First-principles data

HSE06 on r²SCAN geometries gives an In atom (bonded to 5 O at 2.05 to 2.28 Å) in amorphous In-Zn oxide (In:Zn = 2:1) (defect-free, quenched sample 3) (remark: such values missed their lab check, which had only other elements; a learned potential made the glass) a C_Q(¹¹⁵In) of -196 MHz.
DFT (r2SCAN) predicts that an In atom (bonded to 6 O; 2.69 Å from the defect) at interstitial H (charge +1; as a hydroxyl; nearest metals In at 2.7 Å, Zn at 2.7 Å, In at 2.8 Å, In at 2.9 Å and In at 3.2 Å) in a-In-Zn-O (cation ratio In:Zn = 5:1) (remark: such values missed their lab check, which had only other elements; a learned potential made the glass; includes a lasting rearrangement of the glass) has a C_Q(¹¹⁵In) of -176 MHz and an asymmetry parameter η of the electric field gradient tensor of 0.77.